[DFT-r2SCAN] S at the Σ27 (115)[1-10] symmetric tilt grain boundary in fcc Cu, on Cu sites, solute coverage 1.0 atoms/nm² (remark: may depend on the cell's size): shortest S-Cu distance = 2.42 Å, Bader charge of the S solute = -0.75 e, expansion normal to the boundary, relative to the clean one = 0.02 Å